{"formula": "gaseous NiH(dmamp)", "case": "name: (1-dimethylamino-2-methyl-2-propoxo)hydridonickel", "xc": "ωB97M-V//ωB97X-D3(BJ)", "anion energy change on optimisation from the neutral molecule's geometry [eV]": -0.31}